Calculated properties

compound	symmetry	system	functional	remark	initial-state ΔBE(Al 2p) vs. defect-free crystal (single atom at r = 5.1 Å from defect center) [eV]
wurtzite AlN	P63mc	Ge on Al's site next to Y on Al's site, charge +1	DFT-r2SCAN	such values missed their lab check, which had only other elements	0.59